{"compound": "Ni₅AuSn₂", "space_group": "Amm2", "method": "hybrid DFT (HSE06)", "calculated energy gap [eV]": 0.0}